Q: What does r2SCAN+rVV10 give for GaInO3 II?
A: The bulk modulus B is 202 GPa.

Task: estimate the r2SCAN result for PuB2C (R-3m).
Answer: bulk modulus B 160 GPa